Calculated properties

[r2SCAN] silicon, substitutional Zn dopant paired with a substitutional Sn dopant, net spin 1 μB at charge -1 and 0 μB at charge -2 (remark: such barriers missed their lab check, and real ones can be far lower): classical barrier to electron trapping by the defect in charge state -1, from configuration-coordinate curves = 0.01 eV, Marcus activation energy for electron capture by the defect in charge state -1 = 0.01 eV, hole capture barrier from Marcus theory (initial charge state -2) = 0.84 eV
[r²SCAN+rVV10] bare wurtzite ZnO(10-10), reaction Ta(NMe2)5 → Ta(NMe2)4* + NMe2* (dissociative adsorption), 1.34 nm² cell: Ta-O internuclear distance across the new bond in the optimized product structure = 1.89 Å, N-Zn internuclear distance across the new bond in the optimized product structure = 1.94 Å
[PBE0-D3(BJ)//ωB97X-D3(BJ)] the gas-phase dissociative ionization e⁻ + Sc(OEt)3 → Sc(OEt)2 + OEt⁺ (rearranged) + 2 e⁻ (remark: not checked against measurements): 0 K thermochemical threshold energy = 11.04 eV
[r2SCAN] Br at the coincidence interface of Mo(001) with TiN(001), substituting for Mo 1.5 Å from the interface plane, one solute atom per 0.79 nm², matched at 8:9 surface cells, rotated by 45°, TiN strained by -0.7% and -0.7% (remark: not checked against measurements; an idealized interface, with no sites tried inside the TiN): solute binding energy relative to a substitutional site in bulk Mo, negative if bound = -2.30 eV
[DD-r²SCAN + one-dimensional multiphonon theory with HSE06 coupling] rhombohedral LaAlO3 (space group R-3c), Mn on Al's site, net spin 3 μB at charge +1 and 4 μB at charge 0 (remark: the carrier changes its orbital on the way; from an extrapolated curve; other routes probably dominate; such values missed their lab check badly, and real capture can be far faster): direct MPE electron capture cross section at 300 K (initial charge +1) = 1.2e-22 cm²
[r2SCAN] a-InGaZnO (In:Ga:Zn = 2:3:1), Ga atom (bonded to 4 O; 3.89 Å from the defect) at interstitial H (charge +1; as a hydroxyl; nearest metals Zn at 2.5 Å, Ga at 2.6 Å, In at 2.6 Å, In at 2.7 Å and In at 2.7 Å) (remark: not checked against measurements; a learned potential made the glass; without the cell's charged background, about 0.2 eV higher per unit of positive charge; with the core hole its sign may differ): initial-state Ga 1s binding energy relative to the average for gallium in the defect-free film = 0.30 eV, Ga 1s binding energy shift in the initial-state approximation, relative to the same atom without the defect = 0.04 eV
[r²SCAN+rVV10] short-circuited Ru(0001)/Hf0.5Zr0.5O2(001)/Ru(0001) capacitor with a polar Pca2_1 film, 8 cation planes thick, ordered alloy, hcp Ru strained to fit the film, abrupt single-domain model, polarization counted from cubic fluorite, polarized from bottom to top, with one O moved from the film's outermost layer into the electrode at the top interface, one per 79 Å², neutral cell (remark: not checked against measurements; the electrode is strained by up to 5.9%): nearest Zr-to-vacancy distance (relaxed) = 2.36 Å, nearest Ru-to-vacancy distance (relaxed) = 2.35 Å, nearest O-to-vacancy distance (relaxed) = 2.56 Å, nearest Hf-to-vacancy distance (relaxed) = 1.92 Å, relaxed nearest-neighbour distance from the displaced O to Ru = 1.95 Å
[HISS] regular Ge-Ge bond decorated with 2 F near the Ge(001)/nitrided GeO2 interface, 1.1 Å into the Ge from interface 2 (remark: one site in one model; shallow levels aren't counted): Fermi-level-independent charge state within the band gap of Ge = 0.00 e
[B3LYP-D4/C-PCM with 12 explicit outer waters] FeBr2(H2O)4⁺ (aq), octahedral, sextet: mean bond length ⟨Fe–Br⟩ = 2.504 Å, ⟨r(Fe–OH2)⟩ = 2.083 Å, hydrogen-bond number N_HB (donor: solute, acceptor: outer waters) = 7, count of accepted hydrogen bonds from outer-sphere water = 2
[HSE06 on r²SCAN+rVV10 geometries] free-standing ZrO2 slab (parent phase: tetragonal P42/nmc, orientation: (110), cation layers: 8), indexed on a 3.6 × 3.6 × 5.2 Å cell, with 2 H2O taken up on each face per 26 Å² cell (remark: the same calculation in r2SCAN+rVV10 missed its lab check; the bare film is only metastable): average adsorption energy E_ads per H2O molecule, referenced to the clean slab (negative if favourable) = -1.494 eV
[r²SCAN on HSE06 geometries] gallium(III) nitride, Zn replacing Ga paired with Mg replacing Ga, charge -1, spin 1/2, about C1 symmetry, nucleus: Ga with 4 N at 1.94 to 1.96 Å, 4.86 Å from the atom with the most spin: ⁶⁹Ga quadrupolar coupling constant C_Q = -4.05 MHz, spin density integrated over the atom's Voronoi cell = 0.004 electrons
[optB88-vdW//rev-vdW-DF2] reaction Pt(CH3)3(Cp)* → Pt(CH3)2(Cp)* + CH3* on Si-terminated PtSi(011) (axes b < a < c) precovered with 3.8 CH3 per nm², 1.58 nm² cell (remark: the same calculation in rev-vdW-DF2 missed its lab check on clean surfaces' barriers; the saddle is mainly another motion than the bond's breaking): activation energy from the adsorbed reactant = 0.84 eV, E_TS − E(gas-phase reactant) = -0.94 eV
[RPBE] a single Mo adatom on two layers of pseudomorphic Rh on Cu(111) (remark: not checked against measurements; the adatom is metastable, as it's lower once it enters or rearranges the surface; it may sink or react before it hops; the adatom is partly embedded, or the surface buckles under it; probably depends on the cell's size; the added element's arrangement is assumed): E_d (hopping, easiest direction) = 0.129 eV, ΔE_hop, second easiest direction = 0.129 eV
[r2SCAN] tetragonal dititanium nitride (space group P42/mnm, No. 136), (101)-oriented surface, anti-rutile-type structure, 15.5 Å slab, relaxed in the 1×1 cell, cut between atomic planes 1.05 Å apart, with Ti outermost on both sides, for the N atom 0.53 Å below the outermost atom (remark: r2SCAN probably overstates the clean faces' magnetism): z − z_bulk (z along the outward surface normal) = 0.04 Å, magnitude of the lateral shift from the unrelaxed bulk position = 0.08 Å, Bader charge = -1.87 e, minimum N-Ti distance = 2.009 Å, site-resolved magnetic moment = 0.06 μ_B
[HSE06] bixbyite lanthana, W in an interstitial position: nearest-neighbour W–O distance, charge state +6 = 1.92 Å, nearest-neighbour W–O distance, charge state +5 = 1.91 Å, nearest-neighbour W–O distance, charge state +4 = 2.03 Å, nearest-neighbour W–O distance, charge state +3 = 2.14 Å, nearest-neighbour W–O distance, charge state +2 = 2.17 Å, nearest-neighbour W–O distance, charge state +1 = 2.27 Å
[r²SCAN with HSE06 band edges] cubic ordered Ga0.25Al0.75P (space group P-43m, No. 215), W replacing Al, an ordered alloy, in the growth that favours it most, with chemical potentials relative to the elements of -0.43 eV for W and -1.08 eV for Al (remark: the defect may not keep this charge in a larger cell; not checked against measurements): formation energy at the VBM for charge state +3 = 1.72 eV